First-principles data

crystal, symmetry, method, E_form [eV/atom]
K3Pr3US8, #166, r²SCAN+rVV10, -2.05